| crystal | space group | case | theory | result |
|---|---|---|---|---|
| Sn2Cu | - | (001) surface slab, about 12 Å thick | r2SCAN | electronic density of states near the Fermi level (within about 0.2 eV) 0.476 states/eV per atom |
| ScTi3 | P63/mmc | - | HSE06 | electronic density of states near the Fermi level (within about 0.4 eV) 0.689 states/eV per atom |